Calculated properties

We ran r2SCAN on GaAs on Ge(001) with Be incorporated on Ge sites at the interface (2D concentration of 1.55×10¹⁴ atoms per cm²) and found that its interface segregation energy E_seg with respect to bulk Ge is -0.56 eV.

We ran r2SCAN on the copper interstitial at the interface between In0.5Al0.5P and the In0.5Ga0.5P(001) substrate (2D concentration of 0.78×10¹⁴ atoms per cm²) and found that its segregation energy from bulk In0.5Ga0.5P is -0.17 eV and its segregation energy from bulk In0.5Al0.5P is 0.01 eV.

We ran r2SCAN on As substituting for Ge at the TiGe2(010)/Ge(001) interface (2D concentration of 1.24×10¹⁴ atoms per cm²) (remark: the contact is strongly strained; the reference site may not be converged; an idealized interface; this method failed its lab check) and found that its interface segregation energy E_seg with respect to bulk Ge is -1.22 eV, its segregation energy from bulk TiGe2 is -0.28 eV and its relative solute energy in bulk TiGe2 (solute in bulk Ge taken as zero) is -0.94 eV.

When W in place of Ti at the interface of C49-TiSi2(010) on Si0.5Ge0.5(001) (1.62×10¹⁴ per cm²) is calculated with HSE06 (remark: an idealized interface; the same calculation in r2SCAN failed its lab check), the segregation energy from bulk C49-TiSi2 is -0.88 eV and the change in the conduction-band Schottky barrier with dopant segregation (doped − undoped) is -0.06 eV.

When B substituting for Si at the Mo(110)/4H-SiC(0001) interface (2D concentration of 0.61×10¹⁴ atoms per cm²) is calculated with r2SCAN (remark: the reference site may not be converged; an idealized interface; this method failed its lab check on Si and Ge), the segregation energy from bulk 4H-SiC is -0.97 eV.

We ran HSE06 on Te substituting for Si at the PtSi(110)/Si(111) interface (2D concentration of 1.3×10¹⁴ atoms per cm²) (remark: an idealized interface; the same calculation in r2SCAN failed its lab check) and found that its interface segregation energy E_seg with respect to bulk Si is -2.18 eV, its segregation energy from bulk PtSi is -2.40 eV, its relative solute energy in bulk PtSi (solute in bulk Si taken as zero) is 0.22 eV and its change in the conduction-band Schottky barrier with dopant segregation (doped − undoped) is -0.06 eV.

We ran HSE06 on B in place of Ge or Si at the interface of SiO2 on Si0.75Ge0.25(001) (1.66×10¹⁴ per cm²) (remark: an idealized interface; this method failed its lab check) and found that its segregation energy from bulk Si0.75Ge0.25 is -0.40 eV.

We ran HSE06 on Al substituting for Si at the PdSi(001)/Si(111) interface (2D concentration of 1.3×10¹⁴ atoms per cm²) (remark: an idealized interface; the same calculation in r2SCAN failed its lab check) and found that its interface segregation energy E_seg with respect to bulk Si is -2.23 eV, its segregation energy from bulk PdSi is -0.12 eV, its relative solute energy in bulk PdSi (solute in bulk Si taken as zero) is -2.11 eV and its change in the conduction-band Schottky barrier with dopant segregation (doped − undoped) is 0.04 eV.

We ran HSE06 on N substituting for Si at the MoSi2(110)/Si(111) interface (2D concentration of 1.95×10¹⁴ atoms per cm²) (remark: another sort of site lies lower; the contact is strongly strained; an idealized interface; the same calculation in r2SCAN failed its lab check) and found that its segregation energy from bulk MoSi2 is -3.71 eV.

We ran r2SCAN on the P-on-As substitutional defect at the interface of In0.25Ga0.75As on (001)-oriented GaAs (2D concentration of 1.56×10¹⁴ atoms per cm²) and found that its segregation energy from bulk GaAs is -0.01 eV, its segregation energy from bulk In0.25Ga0.75As is 0.00 eV, its partition energy E_part (in In0.25Ga0.75As − in GaAs) is -0.01 eV and its change in band lineup (In0.25Ga0.75As minus GaAs) is 0.00 eV.

We ran r2SCAN on Ge in place of Si at the interface of C54-TiSi2(010) on Si(001) (1.35×10¹⁴ per cm²) (remark: the contact is strongly strained; an idealized interface; this method failed its lab check) and found that its interface segregation energy E_seg with respect to bulk Si is -0.11 eV, its interface segregation energy relative to bulk C54-TiSi2 is -0.28 eV and its energy cost of moving the dopant from bulk silicon into bulk C54-phase TiSi2 is 0.17 eV.

We ran r2SCAN on the Li interstitial at the interface between Si0.5Ge0.5 and the Si(110) substrate (2D concentration of 1.19×10¹⁴ atoms per cm²) (remark: the alloy is an ordered stand-in) and found that its interface segregation energy E_seg with respect to bulk Si is -0.08 eV, its segregation energy from bulk Si0.5Ge0.5 is 0.01 eV and its relative solute energy in bulk Si0.5Ge0.5 (solute in bulk Si taken as zero) is -0.09 eV.

When B in place of Si at the interface of SiO2 on Si(110), abrupt model (1.59×10¹⁴ per cm²) is calculated with HSE06 (remark: a nearly equal site gives another shift; an idealized interface; this method failed its lab check), the interface segregation energy E_seg with respect to bulk Si is -0.05 eV.

We ran r2SCAN on As substituting for Ge or Si at the Si0.75Ge0.25/Si(110) heterointerface (2D concentration of 1.19×10¹⁴ atoms per cm²) (remark: the alloy is an ordered stand-in) and found that its interface segregation energy E_seg with respect to bulk Si is -0.02 eV, its segregation energy from bulk Si0.75Ge0.25 is 0.02 eV and its relative solute energy in bulk Si0.75Ge0.25 (solute in bulk Si taken as zero) is -0.04 eV.

We ran r2SCAN on F as an interstitial at the interface of Al0.25Ga0.75As on GaAs(001) (0.78×10¹⁴ per cm²) and found that its segregation energy from bulk GaAs is -0.57 eV and its segregation energy from bulk Al0.25Ga0.75As is -0.04 eV.

When Pb in place of Ge or Si at the interface of Ge on Si(001) (1.69×10¹⁴ per cm²) is calculated with r2SCAN, the interface segregation energy E_seg with respect to bulk Si is -0.08 eV, the interface segregation energy E_seg with respect to bulk Ge is -0.01 eV, the partitioning energy (bulk Ge minus bulk Si) is -0.08 eV and the band alignment shift δ(E_Ge − E_Si) is -0.02 eV.